First-principles data

Q: What does PBEsol+DMFT give for Re_{Mn} in In₂AgMnTe₄ (space group I4̄2m) (1/4 substitution)?
A: The largest paramagnetic-state d-shell local moment at long times is 4.252 μ_B and the largest instantaneous d-shell magnetic moment is 4.303 μ_B.

Q: What does PBEsol+DMFT give for NiLaO₆I (space group P312)?
A: The largest paramagnetic-state d-shell local moment at long times is 1.869 μ_B and the largest instantaneous d-shell magnetic moment is 1.908 μ_B.

Task: estimate the PBEsol+DMFT result for a sheet of CaMnCl6 (space group C2) (1 layer).
Answer: largest paramagnetic-state d-shell local moment at long times 3.235 μ_B and largest instantaneous d-shell magnetic moment 3.445 μ_B

Task: estimate the PBEsol+DMFT result for FeGa3 (space group P42/mnm).
Answer: largest paramagnetic-state d-shell local moment at long times 0.056 μ_B and largest instantaneous d-shell magnetic moment 1.639 μ_B

Q: What does PBEsol+DMFT give for Co₂Fe₃MnSi₂ (space group P4̄m2)?
A: The largest paramagnetic-state d-shell local moment at long times is 3.017 μ_B and the largest instantaneous d-shell magnetic moment is 3.284 μ_B.

Q: What does PBEsol+DMFT give for TaMoN (space group P4/nmm)?
A: The largest paramagnetic-state d-shell local moment at long times is 0.078 μ_B, the largest instantaneous d-shell magnetic moment is 1.710 μ_B and the QP mass enhancement is 1.051.

Task: estimate the PBEsol+DMFT result for Cd_{Na} (site 1 of 2) in weberite GaNiNa₂F₇ (1/8 substitution) (remark: not the ground state).
Answer: largest paramagnetic-state d-shell local moment at long times 1.934 μ_B and largest instantaneous d-shell magnetic moment 1.951 μ_B

Q: What does PBEsol+DMFT give for K_{Sr} in cubic perovskite FeSrO₃ (1/8 substitution)?
A: The largest paramagnetic-state d-shell local moment at long times is 3.610 μ_B and the largest instantaneous d-shell magnetic moment is 3.789 μ_B.

Q: What does PBEsol+DMFT give for Zn_{Mn} in Pd₆MnCr (space group P4/mmm) (1/4 substitution)?
A: The largest paramagnetic-state d-shell local moment at long times is 4.219 μ_B and the largest instantaneous d-shell magnetic moment is 4.327 μ_B.

Q: What does PBEsol+DMFT give for Mg substituting for Ti in TiMn2Ge (space group Fm-3m) (1 in 8)?
A: The largest paramagnetic-state d-shell local moment at long times is 1.992 μ_B and the largest instantaneous d-shell magnetic moment is 2.682 μ_B.

Task: estimate the PBEsol+DMFT result for Ni₂PdB (space group Cmcm).
Answer: largest paramagnetic-state d-shell local moment at long times 0.096 μ_B, largest instantaneous d-shell magnetic moment 1.035 μ_B and QP mass enhancement 1.386

Q: What does PBEsol+DMFT give for NbMnZn₂O₆ (space group P1)?
A: The largest paramagnetic-state d-shell local moment at long times is 3.888 μ_B and the largest instantaneous d-shell magnetic moment is 3.968 μ_B.